DFT results

| Crystal | Space group | Theory | Average volume per atom [Å³ per atom] |
|---|---|---|---|
| C36H34N4O4 | P-1 | r²SCAN+rVV10 | 8.9 |
| C12H8Cl6O2 | P-1 | r²SCAN+rVV10 | 12.7 |